formula & case & method & nearest-neighbor C-Ir distance (shortest) [Å] & carbon solute charge by Bader partitioning [e] & additional expansion perpendicular to the boundary plane vs. the clean boundary [Å] \\
\hline
carbon-containing Σ = 7 (321)[$\bar{1}$11] symmetrical tilt boundary in face-centred cubic Ir & interstitial impurity, 1.21 impurity atoms per nm² & r2SCAN & 1.98 & -0.58 & 0.08 \\